formula	system	theory	remark	result
bare Ru(0001)	reaction Ti(NMe2)4 → C8H23N4Ti* + H* (by C-H scission; Ti(NMe2)4 = tetrakis(dimethylamido)titanium) at a full inhibitor layer of acetylacetone (enol) (bound by Hacac → C5H7O2* + ½ H2; 2.5 per nm²), 1.57 nm² cell	r2SCAN+rVV10	not checked against measurements; a product has no bond to the surface, and might desorb; the inhibitors move aside, over an unknown barrier	reaction energy with the products still adsorbed, referenced to the separated reactants 0.13 eV
reaction MoO2(acac)2* + O* → MoO2(acac)* + CH3C(O)2CHC(CH3)O* on Mo(321)	acac: acetylacetonate	optB88-vdW//rev-vdW-DF2	this method puts whole depositions too far uphill	reaction energy for separately adsorbed reactants and products -0.98 eV